Calculated properties

## NiSiS in Pca21
MS-B86bl results
theoretical smallest direct gap: 0.779 eV

## Mg2Zn2STe3 in R3m
DFT (PBEsol) results
c33: 86.46 GPa
c44: 13.55 GPa
Poisson's ratio (Hill): 0.339
aggregate compressional wave velocity V_P: 3.871 km s⁻¹
polycrystalline transverse sound velocity: 1.909 km s⁻¹
Debye temperature from elastic wave velocities: 210.0 K

## Sr3NiN2O in P4/mmm, #123, -0.75% biaxial strain in the (001) plane
r2SCAN meta-GGA results
strain perpendicular to the (001) plane: 0.329 %

## ScTiO3 in Pmn21, #31
DFT-LDA results
remark: doubtful: it includes the strain energy of another functional's geometry
ΔE_f: -3.6 eV atom⁻¹